r2SCAN+rVV10 with independent particles and G0W0's gap, where absorption reaches 1 per μm gives monoclinic CsSnSbTe3 (P21/m, No. 11) (gap: G0W0, wavelength: 589, thickness: 500) (remark: by direct transitions alone, 0.07 eV above the indirect gap) a photon energy at which the absorption coefficient reaches 1 μm⁻¹ of 1.40 eV.
r2SCAN with independent particles and HSE06's gap, where absorption reaches 1 per μm gives monoclinic yttrium titanium tungsten oxide Y2TiWO8 (C2, No. 5) (gap: HSE06, wavelength: 589, thickness: 500) (remark: by direct transitions alone, 0.36 eV above the indirect gap) a photon energy at which the absorption coefficient reaches 1 μm⁻¹ of 4.74 eV.